DFT results

cubic Co2FeAl(110)/orthorhombic strontium metatantalate (100) interface | r²SCAN+rVV10 | minimum interfacial distance 1.99 angstrom | interface dipole potential 1.62 eV
NbRh3 on Ga2AsSb(001) | r²SCAN with HSE06 band edges (remark: this method failed its lab check) | Schottky barrier Φn 0.17 eV | Schottky barrier Φp 0.24 eV
ScGa/silicon(111) metal-semiconductor junction | r2SCAN | areal energy density of the interface 0.36 J m⁻²
LaRh3 on AlN(000-1) | r2SCAN | areal energy density of the interface 1.70 J m⁻²
tetragonal molybdenum disilicide (101)/rhombohedral bismuth selenide (0001) interface | r²SCAN+rVV10 (remark: this method failed a lab check: work of separation) | interfacial work of separation 0.73 J m⁻²
amorphous Y0.9Ta0.1O1.6 on GaN | r2SCAN (remark: a learned potential made the glass) | density of the dielectric 5.282 g cm⁻³ | gate dielectric optical permittivity ε_opt 3.793
I-42d ZnSiAs2(100) on P212121 BaSiO3(001) | r²SCAN+rVV10 | interfacial work of separation 0.34 J m⁻² | minimum interfacial distance 1.93 angstrom | interface dipole potential 2.02 eV
a-Al0.5Hf0.5O1.5N0.17/silicon heterojunction | r²SCAN with hybrid band edges (remark: a learned potential made the glass; this method failed its lab check) | Ec(Al0.5Hf0.5O1.5N0.17) - Ec(Si) 1.439 eV | Ev(Si) - Ev(Al0.5Hf0.5O1.5N0.17) 3.192 eV
cubic LaCd(100)/tetragonal copper indium telluride (001) interface | r²SCAN+rVV10 | minimum interfacial distance 2.98 angstrom | interface dipole potential -2.42 eV
cadmium/cadmium selenide (0001) metal-semiconductor junction | r²SCAN with HSE06 band edges (remark: this method failed a lab check: a barrier's change between two contacts on one III–V crystal; this method failed a lab check: a barrier's change between two nitrides or other such compounds on Si or Ge) | Schottky barrier Φn -0.09 eV | Schottky barrier Φp 1.50 eV
ScSi on Si(110) | r²SCAN with HSE06 band edges (remark: this method failed its lab check) | Schottky barrier Φn 0.43 eV | Schottky barrier Φp 0.69 eV
P-3m1 ZrSe2(0001) on Fm-3m PbPo(100) | r²SCAN+rVV10 | interfacial work of separation 0.34 J m⁻² | minimum interfacial distance 3.58 angstrom | interface dipole potential 0.59 eV